PBEsol on HSE06 geometries gives a carbon atom occupying an oxygen lattice site neighboring a fluorine atom occupying an oxygen lattice site in o-HfO2 (space group Pca21) (charge +2, spin 1/2, on the O site with 3 Hf at a mean 2.10 Å and the O site with 3 Hf at a mean 2.10 Å, about C1 symmetry, nucleus: Hf with 6 O at 2.04 to 2.26 Å and 1 C at 2.47 Å, 2.47 Å from the atom with the most spin) (remark: the electron may be partly the host's own) a local spin population from Voronoi analysis of 0.068 electrons. DD-PBE0 on HSE06 geometries gives a chlorine atom occupying an oxygen lattice site neighboring a lanthanum atom occupying an aluminum lattice site in sapphire (Al2O3) (charge 0, spin 1/2, about C1 symmetry, nucleus: Al with 5 O at 1.79 to 1.95 Å and 1 Cl at 2.25 Å, 3.4 Å from the atom with the most spin) (remark: this charge is never the stable one) a local spin population from Voronoi analysis of 0.013 electrons. r²SCAN on HSE06 geometries predicts that boron at a substitutional site neighboring interstitial carbon in C (space group Fd-3m) (charge 0, spin 1/2, about Cs symmetry, nucleus: C with 4 C at 1.44 to 1.58 Å, 2.2 Å from the atom with the most spin, mean of 2 alike) has a local spin population from Voronoi analysis of 0.048 electrons. HSE06 gives a boron atom occupying a carbon lattice site neighboring a vanadium atom occupying a silicon lattice site in 4H-SiC (space group P63mc) (4H polytype, charge -1, spin 1/2, on the quasi-cubic site of C and the quasi-cubic site of Si, about Cs symmetry, nucleus: Si with 4 C at 1.86 to 1.90 Å, 3.0 Å from the atom with the most spin, mean of 2 alike) (remark: a mean over unlike nuclei or directions; sensitive to the k-mesh) a local spin population from Voronoi analysis of 0.007 electrons, a local s-channel spin population (PAW-sphere projection) of 0.003 electrons and a p contribution to the site's PAW-sphere spin magnetisation of 0.003 electrons. DD-PBE0 on HSE06 geometries gives a vanadium atom occupying a silicon lattice site in zinc blende Si0.5Ge0.5 (space group F-43m) (an ordered alloy, charge -1, spin 1, about Td symmetry, nucleus: Ge with 3 Si at 2.38 to 2.39 Å and 1 V at 2.47 Å, 2.47 Å from the atom with the most spin, mean of 4 alike) a local spin population from Voronoi analysis of -0.026 electrons. PBEsol on HSE06 geometries predicts that Y on Zr's site next to interstitial H in HfZrO4 (space group Pc) (polar orthorhombic phase, Hf and Zr in alternate (001) planes, charge -1, spin 1/2, about C1 symmetry, nucleus: Zr with 7 O at 2.11 to 2.28 Å and 1 H at 2.50 Å, with the most spin) (remark: this charge is never the stable one) has a local spin population from Voronoi analysis of 0.289 electrons. DD-PBE0 on HSE06 geometries gives an oxygen atom occupying an arsenic lattice site neighboring a silicon atom occupying a gallium lattice site in zinc blende GaAs (charge -1, spin 1/2, about Cs symmetry, nucleus: Si with 1 O at 1.60 Å and 3 As at 2.37 to 2.50 Å, part of the defect, 3.8 Å from the atom with the most spin) (remark: this charge is never the stable one) a local spin population from Voronoi analysis of 0.002 electrons. HSE06 predicts that a palladium atom occupying a gallium lattice site in beta-Ga2O3 (charge -1, spin 1, on the Ga site with 6 O at a mean 2.00 Å, about Cs symmetry, nucleus: Pd with 6 O at 2.12 to 2.24 Å, part of the defect and with the most spin) has a local spin population from Voronoi analysis of 1.433 electrons, a local s-channel spin population (PAW-sphere projection) of -0.001 electrons, a p contribution to the site's PAW-sphere spin magnetisation of -0.003 electrons and a d contribution to the site's PAW-sphere spin magnetisation of 1.429 electrons.